{"formula": "an adatom of O on free-standing monolayer WSe2 (2H) under 2% biaxial tension", "xc": "r²SCAN+rVV10", "remark": "the same atoms are lower as another defect; not checked against measurements", "binding energy of the free neutral atom to the sheet (positive if bound) [eV]": 2.44}